Computed values

WMoS2Te2 [P3m1]; PBE+D3(BJ); lattice parameter a 3.312 Å; c 25.82 Å; crystallographic density Dx 8.111 g/cm³; mean nearest-neighbour (NN) spacing 2.543 Å; minimum first-shell distance around S 2.419 Å; largest S–ligand distance in the first coordination shell 2.440 Å
Al2TaNbO8 [Cm]; PBEsol; calculated band gap 3.69 eV